crystal	space group	theory	energy per atom referenced to the P42/mnm structure [meV atom⁻¹]
MgS	F-43m	r2SCAN	-19.85